At the PET-OMat-S (machine-learned potential) level, TiWMo₂Si₈ [Pmmm, No. 47] (remark: without LO-TO splitting) shows a highest-frequency Γ mode without LO–TO splitting of 418 1/cm.
According to SevenNet-0 (machine-learned potential), W₂CoIr₃ [R-3m, No. 166] (in the Nb₂CoIr₃ lattice) has a min. optical phonon freq. at Γ (imag. as negative) of -78.83 1/cm.
According to PET-OMat-S (machine-learned potential), La₂P [Pnnm, No. 58] has a min. optical phonon freq. at Γ (imag. as negative) of 63.11 1/cm.
At the DFT-PBEsol level, ZrCu₂Si₂ [I4/mmm, No. 139] shows a C33 of 260.4 GPa, a C44 of 78.60 GPa, an orientationally averaged unscreened plasma frequency of 3.114 eV, an unscreened plasma energy in the basal plane of 3.176 eV, a ħω_p,c of 2.988 eV and a product of resistivity and electron mean free path, averaged over directions of 25.48 10⁻¹⁶ Ω m².
According to DFT-HSE06, MgYAu₂ [P4/mmm, No. 123] has a calculated E_g of 0.0 eV.
According to DFT-HSE06, scandium sesquitelluride [R-3c, No. 167] has a calculated E_g of 1.0 eV.
According to HSE12, SnGe₃ [R-3m, No. 166] (uniaxially strained by +1% along [11-20]) has a calculated E_g of 0.0 eV.
According to DFT-r2SCAN, HfZrGe₂O₈ [Cm, No. 8] (under 20 GPa pressure) (remark: without LO-TO splitting) has a highest-frequency Γ mode without LO–TO splitting of 889 1/cm.
According to DFT-PBEsol, Ba₄Po₃Te [Pm-3m, No. 221] has a cell volume per atom of 44 A^3/atom.
According to DFT-PBEsol, Ca₃VO₄ [P2/c, No. 13] has a net spin moment of 0.0 μ_B/atom.
At the DFT-r2SCAN level, η-Mn3N2 [I4/mmm] (-1.5% biaxial strain in the (001) plane) shows a net spin moment of 0.0 μ_B/atom.
According to DFT-HSE06, caesium hexachloroniobate(V) [R-3, No. 148] (under 2 GPa pressure) has a min. optical phonon freq. at Γ (imag. as negative) of 53.33 1/cm.
At the DFT (LDA) level, HfSnPtSe₆ [R3, No. 146] shows a directionally averaged hole effective mass (harmonic mean) of 0.496 m0.
According to DFT-PBEsol, Ba₆Se₃TeS₂ [C2/m, No. 12] (biaxially strained by -2% in the (001) plane) (remark: without LO-TO splitting) has a highest-frequency Γ mode without LO–TO splitting of 188 1/cm.
At the DFT-HSE06 level, Ga₂Al₂N₃P [P3m1, No. 156] (remark: without LO-TO splitting) shows a highest-frequency Γ mode without LO–TO splitting of 755 1/cm.
According to GW (G0W0@PBEsol), CuLi [Pm-3m, No. 221] (in the PdLi lattice) has a calculated E_g of 0.0 eV.